DFT results

We ran PBEsol ΔSCF on HSE06 geometries on a C atom (bonded to 1 C at 1.53 Å and 3 Si at 1.90 to 1.93 Å; 1.2 Å from the defect's centre; 1.3 Å into the 4H-SiC from the interface at the Si face (0001) of 4H-SiC) at a regular C-C bond with added H (charge 0; spin moment 1 μB; 1.0 Å into the 4H-SiC from the interface at the Si face (0001) of 4H-SiC) in a stack of SiO2 on the polar faces of 4H-SiC (model 4) (remark: atoms' shifts narrowly missed their lab check; one small model of the interface; the passivant doesn't stay bonded at the defect; the named bond stays whole, and another breaks) and found that its initial-state C 1s binding energy shift relative to the same atom in the defect-free structure is 0.01 eV and its final-state component of the C 1s CLS vs. the same atom in the defect-free cell is 0.08 eV.

When a C atom (bonded to H, 2 C and Mg; one of 6 alike) of intact adsorbed MgCp2 on bare C54-TiSi2(001) (coverage 0.64 per nm²) is calculated with r²SCAN ΔSCF on r²SCAN+rVV10 geometries (remark: not checked against measurements; the thin slab distorts; the surface is metastable, as it has a lower form; partly dissociated, with a bond stretched by over 18%), the initial-state part of the C 1s shift (relative to C bonded to H, 2 C and Mg in gaseous MgCp2, after adding the adsorbate-free surface's work function) is 0.38 eV.